Computed values

1. AgGaAl4 (P2/c): r2SCAN absorption of a small sphere in water (400 to 700 nm) 3.6 μm²/μm³, absorption of a small sphere in water (700 to 1350 nm) 1.2 μm²/μm³
2. Al2ScY2 (P4/mbm): r2SCAN absorption of a small sphere in water (400 to 700 nm) 27 μm²/μm³, absorption of a small sphere in water (700 to 1350 nm) 5.8 μm²/μm³
3. SrPtGa3 (Cmcm): r2SCAN absorption of a small sphere in water (400 to 700 nm) 19 μm²/μm³, absorption of a small sphere in water (700 to 1350 nm) 5.0 μm²/μm³
4. MoRh4 (I4/m): r2SCAN absorption of a small sphere in water (400 to 700 nm) 6.4 μm²/μm³, absorption of a small sphere in water (700 to 1350 nm) 1.9 μm²/μm³
5. BaRu4Si4 (P42/n): r2SCAN absorption of a small sphere in water (400 to 700 nm) 13 μm²/μm³, absorption of a small sphere in water (700 to 1350 nm) 5.7 μm²/μm³
6. AgCs3Po (P63/m): r2SCAN+rVV10 absorption of a small sphere in water (400 to 700 nm) 8.7 μm²/μm³, absorption of a small sphere in water (700 to 1350 nm) 11 μm²/μm³
7. AgAu2Ba3 (Cmmm): r2SCAN absorption of a small sphere in water (400 to 700 nm) 29 μm²/μm³, absorption of a small sphere in water (700 to 1350 nm) 16 μm²/μm³
8. CaGeNi2Si (I4mm): r2SCAN absorption of a small sphere in water (400 to 700 nm) 24 μm²/μm³, absorption of a small sphere in water (700 to 1350 nm) 7.6 μm²/μm³
9. Co4RhTi (F-43m): r2SCAN absorption of a small sphere in water (400 to 700 nm) 12 μm²/μm³, absorption of a small sphere in water (700 to 1350 nm) 3.3 μm²/μm³
10. AgGeSn2Te4 (P2/m): r2SCAN+rVV10 absorption of a small sphere in water (400 to 700 nm) 9.9 μm²/μm³, absorption of a small sphere in water (700 to 1350 nm) 3.0 μm²/μm³
11. TiZn6Al (Cmmm): r2SCAN absorption of a small sphere in water (400 to 700 nm) 8.6 μm²/μm³, absorption of a small sphere in water (700 to 1350 nm) 3.2 μm²/μm³
12. OPdTi3 (Pm-3m): r2SCAN absorption of a small sphere in water (400 to 700 nm) 16 μm²/μm³, absorption of a small sphere in water (700 to 1350 nm) 4.8 μm²/μm³